At the r2SCAN+rVV10 level, RbCaZnBr₅ (space group #15) shows a V/N of 33.9 Å³/atom.
At the r2SCAN level, Pt₂TiGa (space group #139) shows a V/N of 15.0 Å³/atom.